Calculated properties

AgCoNiSb₄ (C2/m, No. 12)
functional: DFT (PBEsol)
formation enthalpy: -0.1 eV per atom

Sr2PdIn2 (C2/m), (001) surface, 11.0 Å film
functional: HSEsol
remark: doubtful: it includes the strain energy of another functional's geometry
surface energy per unit area: 0.7 J m⁻²